Computed values

We ran r2SCAN on Be1 N4 W1 Zn2 (Pmn2₁) and found that its mean atoms-in-molecules (AIM) charge on Zn is 1.14 e, its mean atoms-in-molecules (AIM) charge on Be is 1.74 e, its mean atoms-in-molecules (AIM) charge on W is 2.49 e and its mean atoms-in-molecules (AIM) charge on N is -1.63 e.

When C₃H₃KN₁₀O₂ (P-1) is calculated with r²SCAN+rVV10, the mean atoms-in-molecules (AIM) charge on K is 0.89 e, the mean atoms-in-molecules (AIM) charge on C is 1.24 e, the mean atoms-in-molecules (AIM) charge on O is -0.96 e, the mean atoms-in-molecules (AIM) charge on N is -0.45 e and the mean atoms-in-molecules (AIM) charge on H is 0.59 e.

We ran r2SCAN on RbCoNbSe3 (P21/m) and found that its mean atoms-in-molecules (AIM) charge on Rb is 0.81 e, its mean atoms-in-molecules (AIM) charge on Co is 0.39 e, its mean atoms-in-molecules (AIM) charge on Nb is 1.62 e and its mean atoms-in-molecules (AIM) charge on Se is -0.94 e.

When Cu1 F20 Sb2 Xe4 (I-4) is calculated with r²SCAN+U+rVV10, the mean atoms-in-molecules (AIM) charge on Cu is 1.48 e, the mean atoms-in-molecules (AIM) charge on Sb is 3.40 e, the mean atoms-in-molecules (AIM) charge on Xe is 1.29 e and the mean atoms-in-molecules (AIM) charge on F is -0.67 e.

We ran r2SCAN on TaV2AuN (P4/mmm) and found that its mean atoms-in-molecules (AIM) charge on Ta is 1.50 e, its mean atoms-in-molecules (AIM) charge on V is 1.14 e, its mean atoms-in-molecules (AIM) charge on Au is -1.85 e and its mean atoms-in-molecules (AIM) charge on N is -1.92 e.

When Ca1 In8 Li4 (I4/mmm) is calculated with r2SCAN, the mean atoms-in-molecules (AIM) charge on Li is 0.85 e, the mean atoms-in-molecules (AIM) charge on Ca is 1.37 e and the mean atoms-in-molecules (AIM) charge on In is -0.59 e.

When HfGe₂ (hafnium digermanide) (P6₂22) is calculated with r2SCAN, the mean atoms-in-molecules (AIM) charge on Hf is 1.43 e and the mean atoms-in-molecules (AIM) charge on Ge is -0.71 e.

We ran r²SCAN+rVV10 on C₈H₈N₁₈O₈ (P-1) and found that its mean atoms-in-molecules (AIM) charge on C is 1.44 e, its mean atoms-in-molecules (AIM) charge on H is 0.52 e, its mean atoms-in-molecules (AIM) charge on O is -0.47 e and its mean atoms-in-molecules (AIM) charge on N is -0.66 e.

We ran r²SCAN+rVV10 on C₁₄H₁₂O₂S₂ (P-1) and found that its mean atoms-in-molecules (AIM) charge on C is -0.07 e, its mean atoms-in-molecules (AIM) charge on H is 0.08 e, its mean atoms-in-molecules (AIM) charge on O is -1.33 e and its mean atoms-in-molecules (AIM) charge on S is 1.33 e.

We ran r2SCAN on Er1 Ni1 P1 (P6₃/mmc) and found that its mean atoms-in-molecules (AIM) charge on Er is 1.71 e, its mean atoms-in-molecules (AIM) charge on Ni is -0.48 e and its mean atoms-in-molecules (AIM) charge on P is -1.23 e.

When Ag12 Mg3 Zn1 (P4/mmm) is calculated with r2SCAN, the mean atoms-in-molecules (AIM) charge on Mg is 1.57 e, the mean atoms-in-molecules (AIM) charge on Ag is -0.42 e and the mean atoms-in-molecules (AIM) charge on Zn is 0.31 e.

We ran r²SCAN+rVV10 on C6H4CuN4O2 (P212121) and found that its mean atoms-in-molecules (AIM) charge on Cu is 1.19 e, its mean atoms-in-molecules (AIM) charge on C is 0.46 e, its mean atoms-in-molecules (AIM) charge on O is -1.22 e, its mean atoms-in-molecules (AIM) charge on N is -0.49 e and its mean atoms-in-molecules (AIM) charge on H is 0.10 e.

We ran r²SCAN+rVV10 on C10H16N4O9Pb (P-1) and found that its mean atoms-in-molecules (AIM) charge on N is -0.71 e, its mean atoms-in-molecules (AIM) charge on H is 0.44 e, its mean atoms-in-molecules (AIM) charge on Pb is 1.53 e, its mean atoms-in-molecules (AIM) charge on C is 0.57 e and its mean atoms-in-molecules (AIM) charge on O is -1.26 e.

We ran r2SCAN on Ba1 Ca2 Ga1 (Cmcm) and found that its mean atoms-in-molecules (AIM) charge on Ba is 0.94 e, its mean atoms-in-molecules (AIM) charge on Ca is 0.94 e and its mean atoms-in-molecules (AIM) charge on Ga is -2.83 e.

When LaF₃ (lanthanum(III) fluoride) (Pnma) is calculated with r2SCAN, the mean atoms-in-molecules (AIM) charge on La is 2.41 e and the mean atoms-in-molecules (AIM) charge on F is -0.80 e.

We ran r2SCAN on Au1 Ir2 Sc4 (R-3m) and found that its mean atoms-in-molecules (AIM) charge on Sc is 1.57 e, its mean atoms-in-molecules (AIM) charge on Ir is -2.42 e and its mean atoms-in-molecules (AIM) charge on Au is -1.45 e.

We ran r2SCAN on Ag15 Ga1 Mg4 (P4/mmm) and found that its mean atoms-in-molecules (AIM) charge on Mg is 1.57 e, its mean atoms-in-molecules (AIM) charge on Ag is -0.43 e and its mean atoms-in-molecules (AIM) charge on Ga is 0.24 e.

We ran r2SCAN on Mg6 Rh5 Zn1 (Immm) and found that its mean atoms-in-molecules (AIM) charge on Mg is 1.58 e, its mean atoms-in-molecules (AIM) charge on Rh is -1.77 e and its mean atoms-in-molecules (AIM) charge on Zn is -0.61 e.

We ran r2SCAN on Ag2 Au1 Ba1 In1 (Imm2) and found that its mean atoms-in-molecules (AIM) charge on Ba is 1.32 e, its mean atoms-in-molecules (AIM) charge on Ag is -0.33 e, its mean atoms-in-molecules (AIM) charge on Au is -0.94 e and its mean atoms-in-molecules (AIM) charge on In is 0.27 e.

When Er2(SeO3)3 (P-1) is calculated with r2SCAN, the mean atoms-in-molecules (AIM) charge on Er is 2.30 e, the mean atoms-in-molecules (AIM) charge on Se is 2.09 e and the mean atoms-in-molecules (AIM) charge on O is -1.21 e.

We ran r²SCAN+rVV10 on Ga2 Mg1 Se6 Te1 (C2/c) and found that its mean atoms-in-molecules (AIM) charge on Mg is 1.67 e, its mean atoms-in-molecules (AIM) charge on Ga is 1.09 e, its mean atoms-in-molecules (AIM) charge on Te is 0.93 e and its mean atoms-in-molecules (AIM) charge on Se is -0.80 e.

When Ag1 Bi1 Br6 Na2 (R3) is calculated with r²SCAN+rVV10, the mean atoms-in-molecules (AIM) charge on Na is 0.87 e, the mean atoms-in-molecules (AIM) charge on Ag is 0.56 e, the mean atoms-in-molecules (AIM) charge on Bi is 1.51 e and the mean atoms-in-molecules (AIM) charge on Br is -0.64 e.

When CoRhP (Pnma) is calculated with r2SCAN, the mean atoms-in-molecules (AIM) charge on Co is 0.24 e, the mean atoms-in-molecules (AIM) charge on Rh is 0.00 e and the mean atoms-in-molecules (AIM) charge on P is -0.24 e.

When Ca2MnO4 (Pbam) is calculated with r²SCAN+U, the mean atoms-in-molecules (AIM) charge on Ca is 1.55 e, the mean atoms-in-molecules (AIM) charge on Mn is 1.98 e and the mean atoms-in-molecules (AIM) charge on O is -1.27 e.

When P2 Sb1 (C2/m) is calculated with r²SCAN+rVV10, the mean atoms-in-molecules (AIM) charge on Sb is 0.26 e and the mean atoms-in-molecules (AIM) charge on P is -0.13 e.

We ran r2SCAN on As2 Ba1 O6 (P-31m) and found that its mean atoms-in-molecules (AIM) charge on Ba is 1.71 e, its mean atoms-in-molecules (AIM) charge on As is 2.86 e and its mean atoms-in-molecules (AIM) charge on O is -1.24 e.

When La1 P1 Rh3 (I4mm) is calculated with r2SCAN, the mean atoms-in-molecules (AIM) charge on La is 1.58 e, the mean atoms-in-molecules (AIM) charge on Rh is -0.48 e and the mean atoms-in-molecules (AIM) charge on P is -0.15 e.

We ran r2SCAN on Cr1 Nb2 Se4 (C2/m) and found that its mean atoms-in-molecules (AIM) charge on Cr is 1.15 e, its mean atoms-in-molecules (AIM) charge on Nb is 1.29 e and its mean atoms-in-molecules (AIM) charge on Se is -0.93 e.

We ran r²SCAN+rVV10 on C₁₅H₁₉NO₄ (P-1) and found that its mean atoms-in-molecules (AIM) charge on C is 0.30 e, its mean atoms-in-molecules (AIM) charge on H is 0.09 e, its mean atoms-in-molecules (AIM) charge on O is -1.23 e and its mean atoms-in-molecules (AIM) charge on N is -1.33 e.

We ran r2SCAN on Ba(O2)2 (C2) and found that its mean atoms-in-molecules (AIM) charge on Ba is 1.66 e and its mean atoms-in-molecules (AIM) charge on O is -0.42 e.

When K5NaH6 (C2/m) is calculated with r2SCAN, the mean atoms-in-molecules (AIM) charge on K is 0.78 e, the mean atoms-in-molecules (AIM) charge on Na is 0.85 e and the mean atoms-in-molecules (AIM) charge on H is -0.79 e.

We ran r2SCAN on VCrC (P21212) and found that its mean atoms-in-molecules (AIM) charge on V is 1.09 e, its mean atoms-in-molecules (AIM) charge on Cr is 0.71 e and its mean atoms-in-molecules (AIM) charge on C is -1.80 e.